Compound & Symmetry & Theory & Remark & Result \\
\hline
WMo3S8 & Pmm2, No. 25 & rev-vdW-DF2 & doubtful & conduction-band effective mass 0.73 m_0 \\
TaMo3S6Se2 & Pm & r2SCAN+rVV10 & doubtful & DOS near EF (about ±0.4 eV) 0.240 states/eV per atom \\